Computed values

HLE16 predicts that Rb2KTlCl4 (#10) has an average high-frequency dielectric constant of 2.183 and a n_avg (long-wavelength limit, mean over directions) of 1.478. AM05 gives Al2GaB2P5 (#8) an E_f of -0.29 eV/atom. PET-MAD-S 1.6 (machine-learned potential) gives CsAlTe2 (I4/mcm) a compression modulus of 19 GPa. BEEF-vdW predicts that Au2AgPd2Sn (#115) has a mean atomic volume of 21.5 Å³ per atom. GGA-PBEsol gives Ca2MgTe3 (#164) a reciprocal of the direction-averaged inverse hole effective mass of 0.327 m0, a Hill shear modulus of 25.74 GPa, a Young's modulus (Voigt–Reuss–Hill average) of 64.49 GPa, a C11 of 74.98 GPa and a C12 of 25.44 GPa. r²SCAN gives TaTi4Al5 (P4/mmm) a mean atomic volume of 16.2 Å³ per atom. GGA-PBEsol predicts that NaB2NbO6 (R-3) has a calculated energy band gap of 3.34 eV. GGA-PBEsol gives In5As2Sb3 (#160) (remark: without LO-TO splitting) a highest optical phonon frequency at Γ of 206 cm-1.